Ga2V2Zr [I4/mmm, #139] was studied in r²SCAN, where its V quadrupolar coupling constant C_Q (absolute value) equals 0.670 MHz, its max. NQR freq. (V) equals 0.144 MHz, its EFG tensor eigenvalue V_zz for Ga equals -2.61 ×10²¹ V/m², its EFG asymmetry parameter η at the Ga site equals 0.00, its Ga quadrupolar coupling constant C_Q (absolute value) equals 10.8 MHz and its max. NQR freq. (Ga) equals 5.39 MHz.

Within r²SCAN, Ba2(PO4)I [P21/c] is found to have an electron eff. mass (4° off the (100) normal) of 0.97 m_0 and an effective electron mass m*_e (⊥ to that direction) of 0.42 m_0.

ThBaCs2Se4 [P2/m, #10] was studied in r2SCAN+rVV10, where its electron effective mass along the b axis equals 0.43 m_0, its effective mass of electrons in the [101] direction equals 0.57 m_0 and its electron effective mass along a direction 4° from [10−1] equals 2.0 m_0.

Nb6C5 [P3112] was studied in r²SCAN, where its average Bader charge of Nb equals 1.56 e and its average Bader charge of C equals -1.88 e.

Ni4SrSb2 [R-3m, #166] was studied in r²SCAN, where its average Bader charge of Sr equals 1.35 e, its average Bader charge of Ni equals -0.13 e and its average Bader charge of Sb equals -0.42 e.

Within r²SCAN, SnAl2Zr5 [I4/mcm, #140] is found to have an electronic density of states N(E_F) with SO coupling of 0.73 per eV per atom.

Within r2SCAN+rVV10, C2H8Cl3MnN [P21/c] is found to have an average atomic basin volume of nitrogen from Bader analysis of 10.4 Å3, an average atomic basin volume of hydrogen from Bader analysis of 5.5 Å3, an average atomic basin volume of manganese from Bader analysis of 11.2 Å3, an average atomic basin volume of carbon from Bader analysis of 9.5 Å3 and an average atomic basin volume of chlorine from Bader analysis of 30.0 Å3.

Within HSE, VTlKCl4 [I4mm, #107] is found to have a calculated E_gap of 3.82 eV.

CoRhF6 [P-1] was studied in r2SCAN+U, where its hole effective mass m_h* at 13° to the [11−1] axis equals 4.9 m_0, its effective mass of holes in the [1−1−1] direction equals 9.2 m_0 and its hole effective mass m_h* at 8° to the [1−11] axis equals 16 m_0.

Bi2In6Mg [C2/c, #15] was studied in r2SCAN+rVV10, where its electronic density of states N(E_F) with SO coupling equals 0.43 per eV per atom.

Within HSE, Cd2PbTl3F9 [P-3m1, #164] is found to have a calculated E_g (direct) of 4.41 eV, a calculated fundamental gap including spin–orbit effects of 4.21 eV and a calculated SOC-corrected minimum direct gap of 4.21 eV.

Ba2Zn2GeSi [P4mm] was studied in r²SCAN, where its elastic constant C11 equals 76.9 GPa, its elastic constant C12 equals 15.8 GPa, its elastic constant C13 equals 21.1 GPa, its elastic constant C33 equals 43.9 GPa, its elastic constant C44 equals 20.8 GPa and its elastic constant C66 equals 43.2 GPa.